- hafnium zirconate (Pc), defect pair of a substitutional W impurity at the Hf site and a substitutional Al impurity at the Zr site, polar orthorhombic phase, Hf and Zr in alternate (001) planes, charge -1, spin 1, about C1 symmetry, nucleus: Zr with 7 O at 2.04 to 2.28 Å, 3.46 Å from the atom with the most spin: PBEsol on HSE06 geometries (remark: not checked against measurements) quadrupole coupling eQVzz/h of ⁹¹Zr 22.0 MHz
- monoclinic zirconium oxide (P2_1/c), defect pair of an O monovacancy and a substitutional Ga impurity at the Zr site, charge -2, spin 1/2, on the O site with 3 Zr at a mean 2.09 Å, about C1 symmetry, nucleus: Zr with 7 O at 2.05 to 2.28 Å, 3.38 Å from the atom with the most spin: r2SCAN on HSE06 geometries (remark: not checked against measurements) quadrupole coupling eQVzz/h of ⁹¹Zr -23.9 MHz